DFT results

crystal & symmetry & case & functional & result \\
\hline
two-layer pseudowollastonite (CaSiO3) & C2/c & ion: H, by: interstitial, directions: 1 & a learned potential (on structures that it relaxed and DFT didn't) & MLIP migration barrier of interstitial H along the lowest-energy path 0.27 eV \\
wurtzite beryllium selenide & - & - & r2SCAN+rVV10 & shear elastic modulus 56 GPa; E 137 GPa \\
K2Ba4C12H7 & P-3m1 & (0001) surface & r2SCAN+rVV10 & work function φ 2.95 eV \\
Bi2 Sc3 Se1 & #70 & - & r²SCAN & magnetic moment per atom 0.00 μB/atom \\